Computed values

| Compound | Symmetry | System | Theory | Remark | Result |
|---|---|---|---|---|---|
| Co3Si | P6_3/mmc, No. 194 | Mg atom occupying a Co lattice site, 1/18 substitution | r²SCAN+rVV10 | - | density of states N(E) averaged over approximately E_F ± 0.4 eV 1.058 states/eV per atom |
| WTi2SiC4 | Pm, No. 6 | P atom occupying a C lattice site (next to 1 Si, 2 Ti and 1 W), 1/16 substitution | PBEsol | - | density of states N(E) averaged over approximately E_F ± 0.4 eV 0.364 states/eV per atom |
| LaAuGa2 | Cmcm, No. 63 | - | HSEsol+SOC | - | density of states N(E) averaged over approximately E_F ± 0.4 eV 0.257 states/eV per atom |
| LaAl4 | I4/mmm, No. 139 | neutral Al vacancy defect (4-fold site), 25-atom supercell | r2SCAN | - | density of states N(E) averaged over approximately E_F ± 0.4 eV 0.443 states/eV per atom |
| Sc6ZnSb2 | P-62m, No. 189 | neutral Zn antisite on the Sb site, 27-atom supercell | r2SCAN | - | density of states N(E) averaged over approximately E_F ± 0.4 eV 1.222 states/eV per atom |
| tetragonal U3Si | - | Ge atom occupying a Si lattice site, 12.5% Ge-doped | PBEsol | - | density of states N(E) averaged over approximately E_F ± 0.4 eV 2.178 states/eV per atom |
| Ta4NbW11 | P-4m2 | Hf substituting for W (site 2 of 7), 9.09% Hf | HSE06 | - | density of states N(E) averaged over approximately E_F ± 0.4 eV 0.531 states/eV per atom |
| CaNiSb2 | P4/nmm | - | BLYP | - | density of states N(E) averaged over approximately E_F ± 0.4 eV 0.572 states/eV per atom |
| NbCo4Cu | F-43m | - | r2SCAN | - | density of states N(E) averaged over approximately E_F ± 0.4 eV 0.967 states/eV per atom; spin polarisation in the vicinity of the Fermi level -48.58 %; maximum spin magnetic moment on a single atom 1.684 Bohr magnetons |
| Pt2NiAl3 | R3m, No. 160 | In atom occupying an Al lattice site (site 1 of 3), 1/12 substitution | HSE06 | - | density of states N(E) averaged over approximately E_F ± 0.4 eV 0.362 states/eV per atom |
| Au3In4Sn2 | P-3m1, No. 164 | - | PBEsol | - | density of states N(E) averaged over approximately E_F ± 0.4 eV 0.360 states/eV per atom |
| ordered Ba0.75Ca0.25 | P4/mmm, No. 123 | neutral Ne interstitial defect, 32-atom supercell | r2SCAN | - | density of states N(E) averaged over approximately E_F ± 0.4 eV 1.426 states/eV per atom |
| Ti3Zn2N | P4_132, No. 213 | neutral Zn vacancy defect, 24-atom supercell | PBEsol | - | density of states N(E) averaged over approximately E_F ± 0.4 eV 0.943 states/eV per atom |
| Ta2TiC3 | Pmmm, No. 47 | N atom occupying a C lattice site (site 2 of 4), 8.33% N-doped | PBEsol | - | density of states N(E) averaged over approximately E_F ± 0.4 eV 0.307 states/eV per atom |
| HfCo2Ga | P6_3/mmc, No. 194 | W atom occupying a Hf lattice site, 25% W-doped | PBEsol | - | density of states N(E) averaged over approximately E_F ± 0.4 eV 1.060 states/eV per atom |
| B2 YAl | - | - | LAK | - | density of states N(E) averaged over approximately E_F ± 0.4 eV 0.318 states/eV per atom |
| CaAl2Si2 | P63/mmc | neutral Al interstitial, 30-atom cell | LDA | - | density of states N(E) averaged over approximately E_F ± 0.4 eV 0.238 states/eV per atom |
| Nb4VC2N3 | P3m1, No. 156 | - | PBEsol | - | density of states N(E) averaged over approximately E_F ± 0.4 eV 0.490 states/eV per atom |
| Ca2Pd6Ga | C2/m, No. 12 | In atom occupying a Pd lattice site (11-fold site), 1/24 substitution | r2SCAN | - | density of states N(E) averaged over approximately E_F ± 0.4 eV 0.322 states/eV per atom |
| Nb2Pt3 | C2/m | Ag substituting for Pt (next to 8 Nb and 4 Pt), 1 in 21 | N12 | - | density of states N(E) averaged over approximately E_F ± 0.4 eV 0.676 states/eV per atom |
| ZrTiPd | P4/mmm, No. 123 | neutral Ti vacancy defect, 54-atom supercell | HSE06 | - | density of states N(E) averaged over approximately E_F ± 0.4 eV 0.605 states/eV per atom |
| Y8InSn5 | I-4, No. 82 | neutral Y self-interstitial, 28-atom supercell | mBEEF | doubtful: the average over energy may be far from the value at the Fermi level itself, and can even change the other way | density of states N(E) averaged over approximately E_F ± 0.4 eV 0.543 states/eV per atom |
| Ca2Pd4ZnSb3 | P-4m2, No. 115 | neutral Sb vacancy defect (4-fold site), 30-atom supercell | AM05 | - | density of states N(E) averaged over approximately E_F ± 0.4 eV 0.511 states/eV per atom |
| CaPdNi3B | P6/mmm, No. 191 | C atom occupying a B lattice site, 1/6 substitution | r2SCAN | - | density of states N(E) averaged over approximately E_F ± 0.4 eV 0.502 states/eV per atom |